Task: estimate the r²SCAN+rVV10 result for a freestanding ($\bar{1}$01)-oriented monoclinic Hf$_{0.5}$Zr$_{0.5}$O$_{2}$ (P21/c) thin film with a thickness of 8 cation layers (Hf and Zr in alternate planes, bare) (remark: not checked against measurements).
Answer: polar displacement of the cations relative to the anions in the film's middle (in-plane magnitude) 0.043 Å and polar displacement of the cations relative to the anions in the film's middle (out-of-plane magnitude) 0.000 Å

Task: estimate the optB88-vdW on rev-vdW-DF2 geometries result for an ordered monolayer of the phosphonic acid C6H7O3P (R-PO(OH)2 → RPO3H* + ½ H2, R = phenyl) on clean TiN(100) surface (3.74 molecules per nm², 1 per cell) (remark: this kind of calculation missed its lab check; such changes were mostly too negative; noisy by about 0.05 eV).
Answer: change in work function on coating 0.20 eV

Task: estimate the r²SCAN+rVV10 result for the 180° domain wall on (010) in polar orthorhombic (Pca21) ZrO$_{2}$ (with the tetragonal pattern reversed and the polar layers in register, which is locally Pbca, strained across the polar axis by +1.5% along a and 0% along b) (remark: not checked against measurements).
Answer: wall energy -6.4 mJ/m², barrier for the whole wall to move one step (with oxygen staying in its cation tetrahedron) 561.9 mJ/m², field that removes the barrier for the whole wall to move at 0 K (with oxygen staying in its cation tetrahedron) 31 MV/cm, change in polarization across the wall (with oxygen staying in its cation tetrahedron) 101.4 μC/cm² and expansion across the wall -4 pm

Task: estimate the RPBE//rev-vdW-DF2 result for Nb$_{3}$B$_{2}$ (No. 127) (remark: not checked against measurements).
Answer: energy of formation -0.7 eV per atom

Task: estimate the ωB97M-V//ωB97X-D3(BJ) result for gaseous HfHF3 (name: trifluorohydridohafnium) (remark: not checked against measurements).
Answer: vertical ionization energy 12.16 eV, adiabatic ionization energy 11.15 eV, adiabatic electron affinity 0.21 eV and anion vertical detachment energy 1.59 eV

Q: What does DFT (LDA) give for a 5-layer stack of WS2 in AbA BcB CaC BcB CaC stacking (sites lettered from the bottom, anions in capitals) (remark: not checked against measurements)?
A: The lattice constant (fixed at the lone layer's) is 3.131 Å, the electrostatic potential step (vacuum above minus below) is -159.4 mV and the out-of-plane 2D polarization (positive upward) is -1.411 pC/m.

Q: What does DFT (r2SCAN) give for Si substituting for Cu at the metastable form of the coincidence interface of Al-terminated θ-CuAl2(001) with Ta-terminated WC-type TaN(0001) (most stable site, one solute atom per 1.08 nm², matched at 3:15 surface cells, rotated by 15°, TaN strained by 0.1% and -3.7%) (remark: an idealized interface, with no sites tried inside the TaN; the clean interface may be only metastable)?
A: The shortest Si-Cu distance from the solute is 2.27 Å, the shortest Si-Ta distance from the solute is 2.62 Å, the shortest Si-Al distance from the solute is 2.66 Å and the Voronoi volume of the Si solute is 15.4 Å³.

Task: estimate the r²SCAN+rVV10 result for XeF2 adsorbed on AlN(0001), with NH2 on three in four of the top Al atoms and NH3 on the rest (coverage 1.00 per nm², intact) (remark: the slab has an unscreened polarization field; at best metastable, as a reacted form is lower in r2SCAN+rVV10).
Answer: deformation energy of the surface 0.01 eV, deformation energy of the adsorbate 0.00 eV, interaction energy of the deformed adsorbate and surface -0.34 eV, nonlocal dispersion term of the adsorption energy -0.18 eV, zero-point energy change on adsorption 0.01 eV and highest harmonic wavenumber of the adsorbate 534 cm-1

Q: What does one-shot HSE06 on r²SCAN+rVV10 orbitals and geometries give for a vacuum-separated HfO$_{2}$ (100) slab containing 6 cation planes and constructed from the non-centrosymmetric orthorhombic structure (space group Pca2_1) (polar axis c, with 2 × (O replaced by 2 F) on each face per 25 Å² cell) (remark: not checked against measurements; the k-mesh can miss a band edge)?
A: The ionisation energy (mean of both faces) is 10.33 eV, the electron affinity (mean of both faces) is 3.98 eV and the calculated band gap (counting any surface states) is 6.3 eV.

Task: estimate the DFT-PBEsol result for a Si-on-Ni antisite (Si$_{Ni}$) in MnP-type nickel monosilicide (remark: not checked against measurements).
Answer: change in formation energy at a hydrostatic volume change of -1.5% 87 meV, change in formation energy at a hydrostatic volume change of +1.5% -87 meV, change in formation energy at -2% biaxial strain in the (001) plane 154 meV, change in formation energy at +2% biaxial strain in the (001) plane -234 meV, change in formation energy at -1% strain under uniaxial stress along [100] -26 meV and change in formation energy at +1% strain under uniaxial stress along [100] 17 meV

Task: estimate the LC-ωPBE-D3(BJ)/SMD//B3LYP-D4 with no outer waters result for the aqueous conversion of HP2O7³⁻ (singlet, protonated at phosphoryl O) to HP2O7³⁻ (singlet, closed by a hydrogen bond from an acidic OH to another of its oxygens, protonated at phosphoryl O) (ligand, in any protonation state: pyrophosphate) (remark: not checked against measurements).
Answer: standard Gibbs energy change at 25 °C -15.7 kJ/mol

Q: What does r²SCAN+rVV10//rev-vdW-DF2 give for the elementary step Mo(C$_{2}$H$_{5}$)F* + * → Mo(C$_{2}$H$_{5}$)* + F* on Mo(110) (remark: the same calculation in rev-vdW-DF2 missed its lab check)?
A: The activation barrier from the adsorbed reactant is 0.70 eV.

Q: What does PBE0-D3(BJ) on r²SCAN+rVV10 geometries give for one Kr atom in H-free amorphous silicon oxycarbide with 9 at.% C (Si$_{42}$C$_{10}$O$_{64}$ model) (at one cell's bottleneck, in a ring of 7 Si and 7 O atoms, centred 2.28 Å from the nearest atom of the undisturbed glass, closest contact Kr to O 2.65 Å) (remark: not checked against measurements; the glass is a bond-switching model)?
A: The barrier to permeation (highest point of the easiest path through the glass, relative to the free gas) is 1.61 eV and the barrier to diffusion (highest point of the easiest path through the glass, relative to the lowest site) is 1.96 eV.

Q: What does ωB97M-V//ωB97X-D3(BJ) give for SbCl⁻ formation by electron attachment to gas-phase SbOCl with loss of a neutral oxygen atom (remark: not checked against measurements)?
A: The thermochemical threshold energy at 0 K is 2.78 eV.

Task: estimate the r²SCAN ΔSCF result for an In atom (neighbours O at 2.11, 2.13, 2.30, 2.32 and 2.33 Å; H at 1.82 Å; nearest metal Zn at 3.03 Å; 1.82 Å from the defect) at an O vacancy holding two H (charge 0; as two H on metals; the missing O was bonded to 4 In; nearest metals In at 1.9 Å, In at 2.2 Å, In at 2.4 Å, In at 2.4 Å and Ga at 3.4 Å) in a-In–Ga–Zn–O with cation ratio In:Ga:Zn = 3:1:2 (remark: not checked against measurements; a learned potential made the glass).
Answer: core-level In 3d binding-energy shift (relative to its element's mean in the defect-free film) 0.22 eV

Task: estimate the CCSD(T)//ωB97X-D3(BJ) result for gas-phase SiF$_{3}$⁺ production via e⁻ + Si(SiH$_{3}$)F$_{3}$ → SiF$_{3}$⁺ + SiH$_{3}$ + 2e⁻ (remark: not checked against measurements).
Answer: thermochemical threshold energy at 0 K 12.63 eV

Q: What does r²SCAN+rVV10 give for SiMe3(OEt) adsorbed on Si(100)-(2×1), with one Cl on each dimer atom (coverage 0.85 per nm², intact)?
A: The net Bader charge on the adsorbate is 0.01 e and the vacuum level shift on adsorption is -0.23 eV.

Q: What does r²SCAN + one-dimensional multiphonon theory with HSE06 coupling give for Si incorporated on the N sublattice (Si$_{N}$) in hexagonal gallium mononitride (net spin 1 μB at charge 0 and 0 μB at charge -1) (remark: from an extrapolated curve; other routes probably dominate; such values missed their lab check badly, and real capture can be far faster)?
A: The direct multiphonon capture cross-section at 300 K (hole capture at charge -1) is 6.6e-17 cm².

Q: What does PBE0-D3(BJ) give for gaseous Ti(NMe2)4(C2H4)?
A: The shortest Ti-N distance (centre to ligand) is 1.892 Å, the longest Ti-N distance (centre to ligand) is 1.915 Å, the shortest Ti-C distance (centre to ligand) is 4.211 Å, the longest Ti-C distance (centre to ligand) is 4.477 Å, the intrinsic atomic orbital charge on the central Ti is 1.32 e and the Bader charge on the central Ti is 2.12 e.

Q: What does r²SCAN-D4//ωB97X-D3(BJ) give for gaseous HNsBu2 (name: di-sec-butylamine) (remark: this method's mean absolute error is over its lab check's limit)?
A: The vertical ionization energy is 7.98 eV.

Q: What does r²SCAN-D4/SMD//B3LYP-D4 with no outer waters give for the aqueous conversion of [Ta(NO3)(OH)4(H2O)] (distorted octahedral, singlet, ligand bound by 1 O) to [Ta(NO3)(OH)4(H2O)] (pentagonal bipyramidal, singlet, ligand bound by 2 O) (ligand, in any protonation state: nitrate) (remark: not checked against measurements)?
A: The standard Gibbs energy change at 25 °C is -3.6 kJ/mol.

Q: What does HSE06 on r²SCAN+rVV10 geometries give for wz-ZnO with 6.25% of the O sites vacant and no compensating defects (stress-free, Zn48O45 cell, uniform polarization reversal through the layered hexagonal structure)?
A: The calculated band gap (at the transition state) is 2.7 eV.

Q: What does ωB97X-D3(BJ) give for gaseous TeO(OH) (name: hydroxooxotellurium)?
A: The shortest Te-O distance (center to ligand) is 1.791 Å, the longest Te-O distance (center to ligand) is 1.939 Å and the O-Te-O angle is 102 degrees.

Q: What does CCSD(T)//ωB97X-D3(BJ) give for the dissociative (e,2e) reaction of gas-phase GeH$_{2}$(PH$_{3}$) leading to neutral GeH(PH$_{3}$) and the H⁺ ion (remark: not checked against measurements)?
A: The thermochemical threshold energy at 0 K is 16.55 eV.

Task: estimate the rev-vdW-DF2 result for the decomposition of CHCHCHCC* to CHCHCH* + C2* on Si-terminated CoSi$_{2}$(111) with an overlayer of 16.1 Si atoms nm⁻² (1.12 nm² cell) (remark: this method missed its lab check on clean surfaces' barriers; the surface itself rearranges).
Answer: activation barrier from the adsorbed reactant 1.61 eV and energy of the transition state less that on the clean surface, both relative to the gas 1.06 eV

Q: What does r²SCAN+rVV10 give for one NO molecule in a-SiOCN (11 at.% H, Si$_{40}$O$_{40}$N$_{18}$C$_{10}$H$_{14}$ supercell) (at one cell's lowest site, centred 2.69 Å from the nearest atom of the undisturbed glass, closest contact N to H 2.44 Å) (remark: not checked against measurements; the glass is a bond-switching model; the search can miss sites where the gas takes an electron or reacts)?
A: The solution energy (from the free gas, negative if bound) is -0.38 eV and the zero-point correction to the solution energy is 0.02 eV.

Task: estimate the transition-state theory on ωB97M(2)//PBE0-D3(BJ) result for the gas-phase reaction InH2(NMe2) → InH + HNMe2 (remark: not checked against measurements).
Answer: log10 of the high-pressure rate constant in s⁻¹ (200 °C) -9.0, log10 of the high-pressure rate constant in s⁻¹ (300 °C) -5.0 and log10 of the high-pressure rate constant in s⁻¹ (400 °C) -2.2

Task: estimate the a collision-limit estimate on ωB97M-V//PBE0-D3(BJ) result for the gas-phase reaction As(OSiMe3)3 → As(OSiMe3)2 + OSiMe3 (remark: not checked against measurements).
Answer: log10 of an upper bound on the high-pressure rate constant in s⁻¹ (200 °C) -23.0, log10 of an upper bound on the high-pressure rate constant in s⁻¹ (300 °C) -15.3 and log10 of an upper bound on the high-pressure rate constant in s⁻¹ (400 °C) -9.9

Q: What does r²SCAN+rVV10 give for tetrakis(dimethylamido)hafnium adsorbed on a full inhibitor layer of aniline (bound by aniline → C6H6N* + ½ H2; 1.9 per nm²), less one molecule per cell, on clean ruthenium (0001) surface (1.57 nm² cell) (remark: not checked against measurements)?
A: The molecular adsorption energy (negative if bound) is -3.08 eV.

Q: What does scalar-relativistic PBE0 give for a free pair of neutral fluorine and aluminum atoms (lowest electronic state found, relative to the separate atoms) (remark: not checked against measurements)?
A: The interaction energy (0.35 Å apart) is 814.4 eV, the interaction energy (0.4 Å apart) is 572.9 eV, the interaction energy (0.45 Å apart) is 414.5 eV, the interaction energy (0.5 Å apart) is 308.4 eV, the interaction energy (0.6 Å apart) is 185.3 eV and the interaction energy (0.7 Å apart) is 122.0 eV.

Q: What does DFT (r2SCAN) give for polar orthorhombic (Pca21) Hf$_{0.5}$Zr$_{0.5}$O$_{2}$ with Sc on 6.25% of the cation sites and compensating vacancies on 1.56% of the O sites ((001) film at 0% biaxial strain, one quasi-random Hf15Zr15Sc2O63 cell, uniform polarization reversal through the tetragonal structure) (remark: not checked against measurements)?
A: The switching barrier is 50.5 meV per formula unit, the energy of the reversed state relative to the start, with the dopants left in place is 6.5 meV per formula unit and the spontaneous polarization (half the charge switched along c) is 48.4 μC/cm².

Q: What does ωB97M(2)//PBE0-D3(BJ) give for the gas-phase reaction MoF5(OtBu) → MoF5 + OtBu (remark: not checked against measurements)?
A: The bond dissociation enthalpy at 298 K is 294.4 kJ/mol.